Within DFT-LDA, Mn2Bi2O3Se2 [I4/mmm] ([100] axis strained uniaxially by +2%) (remark: not the ground state) is found to have a net magnetic moment μ of 0.93 μB per atom.